* In3Zr3Hf2 (Immm): r2SCAN meta-GGA formation energy -0.33 eV per atom
* RuMn3Ti4 (P4/mmm): r2SCAN meta-GGA formation energy -0.31 eV per atom
* HoBe13 (Fm-3c): r2SCAN meta-GGA formation energy -0.20 eV per atom
* NaTi2P4O14 (P1): r2SCAN+U formation energy -2.75 eV per atom
* Y2NpN4 (Pbam): r2SCAN meta-GGA formation energy -1.74 eV per atom
* Sc7MnCl12 (R-3): r2SCAN meta-GGA formation energy -1.99 eV per atom
* ordered Ba0.75Sr0.25I2 (I4/mmm): r2SCAN+rVV10 formation energy -2.02 eV per atom
* NaGeSe2 (P2/m): r2SCAN+rVV10 formation energy -0.74 eV per atom
* Li2Cu2ZrS4 (C2/m): r2SCAN meta-GGA formation energy -1.21 eV per atom
* CaY2Zn9 (R-3m): r2SCAN meta-GGA formation energy -0.33 eV per atom
* dichromium phosphide (P-62m): r2SCAN meta-GGA formation energy -0.41 eV per atom
* SnAg2Ca5 (I4/mcm): r2SCAN meta-GGA formation energy -0.44 eV per atom
* Ba3Po2Se (P-3m1): r2SCAN+rVV10 formation energy -2.02 eV per atom
* NiY4Sb (P21/m): r2SCAN meta-GGA formation energy -0.56 eV per atom
* TiPu2Tl3Te6 (C2/m): r2SCAN+rVV10 formation energy -0.90 eV per atom
* CrTiAs (Pnma): r2SCAN meta-GGA formation energy -0.66 eV per atom